Computed values

crystal & space group & functional & result & experimental value \\
\hline
Li2FeSnO4 & C2/c & r2SCAN+U & density 5.13 g/cm³; energy above competing phases 36 meV/atom & - \\
zincblende ZnS & F-43m & DFT (PBEsol) & density 4.21 g/cm³ & density 4.09 g/cm³ (α, cubic, 293 K) \\
GaPO4 & Pc & DFT (PBE) & density 2.96 g/cm³; energy above competing phases -87 meV/atom; cohesive energy 5.20 eV/atom & GaPO4 (α-quartz homeotype, P3121): density 3.57 g/cm³ (single crystal, 298 K) \\
Zr4NiPt & I422 & DFT (r2SCAN) & density 8.85 g/cm³; energy above competing phases -4 meV/atom; cohesive energy 6.08 eV/atom; states at Fermi level 1.01 per eV per atom & - \\